DFT results

Compound	Space group	System	Method	Remark	Result	observed
hexagonal V$_{4}$GaC$_{2}$P	P-6m2	-	WC	-	D(E) averaged from about 0.2 eV below to about 0.2 eV above E$_{F}$ 0.532 states/eV per atom	-
cubic HfAuCuAl	F-43m	-	DFT (r2SCAN)	-	D(E) averaged from about 0.2 eV below to about 0.2 eV above E$_{F}$ 0.299 states/eV per atom; mean magnitude of the group velocity on the Fermi surface 7.722 10⁵ m/s; intraband plasma frequency ω$_{p}$ (isotropic average) 5.578 eV; ⟨ρλ⟩ (orientational average) 13.25 10⁻¹⁶ Ω m²	-
HfSeH2	Pmn21	+2% uniaxial strain along [100], other dimensions held	DFT (PBEsol)	-	D(E) averaged from about 0.2 eV below to about 0.2 eV above E$_{F}$ 0.009 states/eV per atom; strain energy E$_{s}$ 3.315 meV atom⁻¹; σ (uniaxial, tension positive) 4.476 GPa	-
FeNi3B2	Fmm2	-	DFT (r2SCAN)	not the ground state	D(E) averaged from about 0.2 eV below to about 0.2 eV above E$_{F}$ 0.618 states/eV per atom; degree of spin polarisation around E$_{F}$ -45.63 %; largest atomic spin magnetic moment 2.611 μ_B	-
tetragonal La$_{3}$RuZn$_{2}$	P4/mmm	-0.8% (001) biaxial strain	AM05	-	D(E) averaged from about 0.2 eV below to about 0.2 eV above E$_{F}$ 1.087 states/eV per atom	-
orthorhombic Si$_{2}$CGe	Pmm2	-	optPBE-vdW	-	D(E) averaged from about 0.2 eV below to about 0.2 eV above E$_{F}$ 0.090 states/eV per atom	-
WPt	Amm2	-	DFT (PBEsol)	-	D(E) averaged from about 0.2 eV below to about 0.2 eV above E$_{F}$ 0.565 states/eV per atom; G$_{VRH}$ 148.9 GPa; Young's modulus E in the Hill approximation 387.0 GPa; Poisson's ratio ν$_{H}$ in the Hill approximation 0.299; longitudinal wave velocity of the polycrystalline aggregate 5.002 km s⁻¹; transverse sound velocity v$_{t}$ of the polycrystalline aggregate 2.678 km s⁻¹	-
rhombohedral Hf$_{2}$CGe	R3m	-	r2SCAN+rVV10	-	D(E) averaged from about 0.2 eV below to about 0.2 eV above E$_{F}$ 0.394 states/eV per atom; mean magnitude of the group velocity on the Fermi surface 6.127 10⁵ m/s	-
Ca2CuO3	Immm	-1% biaxial strain in the (100) plane	DFT (r2SCAN)	-	D(E) averaged from about 0.2 eV below to about 0.2 eV above E$_{F}$ 0.113 states/eV per atom; strain energy E$_{s}$ 2.989 meV atom⁻¹; average in-plane stress (σ$_{xx}$ + σ$_{yy}$)/2 (tensile > 0) -3.936 GPa	-
NiPt5Fe2	I4/mmm	-1.2% biaxial strain in the (001) plane	HISS	-	D(E) averaged from about 0.2 eV below to about 0.2 eV above E$_{F}$ 0.298 states/eV per atom; degree of spin polarisation around E$_{F}$ -1.18 %; largest atomic spin magnetic moment 3.615 μ_B; strain energy E$_{s}$ 3.806 meV atom⁻¹; average in-plane stress (σ$_{xx}$ + σ$_{yy}$)/2 (tensile > 0) -3.252 GPa	-
trigonal V$_{5}$Mo	P-3m1	(0001) in-plane biaxial strain of +2.4%, no out-of-plane cell relaxation	WC	-	D(E) averaged from about 0.2 eV below to about 0.2 eV above E$_{F}$ 1.513 states/eV per atom	-
IrRh3	Pm-3m	-	hybrid DFT (HSE06)	-	D(E) averaged from about 0.2 eV below to about 0.2 eV above E$_{F}$ 0.954 states/eV per atom; mean magnitude of the group velocity on the Fermi surface 6.028 10⁵ m/s	-
rhombohedral Ti$_{2}$NP	R3m	in the Ti$_{2}$NAs lattice	r2SCAN+SOC	-	D(E) averaged from about 0.2 eV below to about 0.2 eV above E$_{F}$ 0.150 states/eV per atom	-
orthorhombic BaSr$_{3}$SiGe$_{3}$	Pmm2	-	DFT (LDA)	-	D(E) averaged from about 0.2 eV below to about 0.2 eV above E$_{F}$ 0.353 states/eV per atom	-
rhombohedral Ta$_{2}$RuAl$_{3}$	R-3m	-	N12	-	D(E) averaged from about 0.2 eV below to about 0.2 eV above E$_{F}$ 0.781 states/eV per atom	-
hexagonal Pt$_{2}$B	P6$_{3}$/mmc	+0.75% (0001) biaxial strain	r2SCAN+SOC	-	D(E) averaged from about 0.2 eV below to about 0.2 eV above E$_{F}$ 0.539 states/eV per atom; strain energy E$_{s}$ 1.494 meV atom⁻¹; average in-plane stress (σ$_{xx}$ + σ$_{yy}$)/2 (tensile > 0) 2.497 GPa	-
trigonal In$_{3}$TePS	P3m1	-	DFT (PBEsol)	doubtful	D(E) averaged from about 0.2 eV below to about 0.2 eV above E$_{F}$ 0.280 states/eV per atom	-
tetragonal osmium dioxide (OsO$_{2}$)	P4$_{2}$/mnm	shear strain of +3.6% between the [110] and [001] directions	DFT (r2SCAN)	-	D(E) averaged from about 0.2 eV below to about 0.2 eV above E$_{F}$ 0.406 states/eV per atom; intraband plasma frequency ω$_{p}$ (isotropic average) 3.430 eV; ⟨ρλ⟩ (orientational average) 16.77 10⁻¹⁶ Ω m²; strain energy E$_{s}$ 5.005 meV atom⁻¹; τ 4.172 GPa	-
tetragonal Ti$_{6}$Ga$_{2}$C	P4/mmm	uniaxially strained by -2% along [001]	rMS-RPBEl	-	D(E) averaged from about 0.2 eV below to about 0.2 eV above E$_{F}$ 0.983 states/eV per atom	-
Ta2Al3Pb	Fmmm	-	DFT (r2SCAN)	-	D(E) averaged from about 0.2 eV below to about 0.2 eV above E$_{F}$ 0.314 states/eV per atom	-
orthorhombic SrYPtGa	Amm2	-	DFT (LDA)	-	D(E) averaged from about 0.2 eV below to about 0.2 eV above E$_{F}$ 0.742 states/eV per atom; mean magnitude of the group velocity on the Fermi surface 3.122 10⁵ m/s	-
TaNb2Cr2Mo	Cmmm	-	DFT (LDA)	-	D(E) averaged from about 0.2 eV below to about 0.2 eV above E$_{F}$ 0.741 states/eV per atom	-
Ta5Rh	P4/mmm	+1% biaxial strain in the (001) plane	DFT (PBEsol)	-	D(E) averaged from about 0.2 eV below to about 0.2 eV above E$_{F}$ 0.810 states/eV per atom; strain energy E$_{s}$ 3.175 meV atom⁻¹; average in-plane stress (σ$_{xx}$ + σ$_{yy}$)/2 (tensile > 0) 3.042 GPa	-
hexagonal HfNiP	P-6m2	+2.4% (0001) biaxial strain	hybrid DFT (HSE06)	-	D(E) averaged from about 0.2 eV below to about 0.2 eV above E$_{F}$ 0.439 states/eV per atom; mean magnitude of the group velocity on the Fermi surface 5.202 10⁵ m/s; strain energy E$_{s}$ 22.18 meV atom⁻¹; average in-plane stress (σ$_{xx}$ + σ$_{yy}$)/2 (tensile > 0) 9.730 GPa	-
rhombohedral TiTa$_{4}$	R-3m	-	hybrid DFT (HSE06)	-	D(E) averaged from about 0.2 eV below to about 0.2 eV above E$_{F}$ 1.153 states/eV per atom	-
orthorhombic Hf$_{2}$O	Pnnm	-	HSE12s	-	D(E) averaged from about 0.2 eV below to about 0.2 eV above E$_{F}$ 0.199 states/eV per atom	-
tetragonal FePt$_{3}$	I4/mmm	-	DFT (LDA)	-	D(E) averaged from about 0.2 eV below to about 0.2 eV above E$_{F}$ 1.232 states/eV per atom; mean magnitude of the group velocity on the Fermi surface 2.635 10⁵ m/s; degree of spin polarisation around E$_{F}$ -10.24 %; largest atomic spin magnetic moment 2.990 μ_B	FePt3 (Cu3Au type, Pm-3m): ordered moment = 3.3 μB (for Fe, 0 K, saturation moment)
orthorhombic tungsten phosphide	-	-	DFT (r2SCAN)	-	D(E) averaged from about 0.2 eV below to about 0.2 eV above E$_{F}$ 0.357 states/eV per atom	-
tetragonal VZnAl$_{2}$	I-4m2	-	hybrid DFT (HSE06)	-	D(E) averaged from about 0.2 eV below to about 0.2 eV above E$_{F}$ 0.321 states/eV per atom; mean magnitude of the group velocity on the Fermi surface 5.602 10⁵ m/s; G$_{VRH}$ 81.16 GPa; Young's modulus E in the Hill approximation 200.2 GPa; elastic stiffness coefficient c$_{11}$ 194.3 GPa; elastic stiffness coefficient c$_{12}$ 136.5 GPa	-
D022 MoNi3	I4/mmm	-	hybrid DFT (HSE06)	-	D(E) averaged from about 0.2 eV below to about 0.2 eV above E$_{F}$ 0.540 states/eV per atom; mean magnitude of the group velocity on the Fermi surface 4.376 10⁵ m/s	-
half-Heusler ScPtSn	-	-	DFT (r2SCAN)	-	D(E) averaged from about 0.2 eV below to about 0.2 eV above E$_{F}$ 0.832 states/eV per atom; mean magnitude of the group velocity on the Fermi surface 3.839 10⁵ m/s; intraband plasma frequency ω$_{p}$ (isotropic average) 4.334 eV; ⟨ρλ⟩ (orientational average) 11.97 10⁻¹⁶ Ω m²	-
orthorhombic Ti$_{3}$MoSi$_{2}$	Fmm2	uniaxially strained by -1% along [010]	DFT (PBEsol)	-	D(E) averaged from about 0.2 eV below to about 0.2 eV above E$_{F}$ 0.753 states/eV per atom; strain energy E$_{s}$ 1.348 meV atom⁻¹; σ (uniaxial, tension positive) -2.975 GPa	-